Computed values

[DFT (LDA)] AlVO4 (#63): bulk modulus = 120 GPa
[DFT-r2SCAN] Hg2GeSiAs4 (#82), -2% [001] uniaxial strain: mean transverse strain = 0.726 %
[DFT-HSE06] cubic double perovskite Ba2ScTaO6: lowest optical phonon at the zone centre (negative if imaginary) = 107.0 cm⁻¹
[SCAN] Cs2SnCl5Br (I4mm): energy of formation = -1.75 eV per atom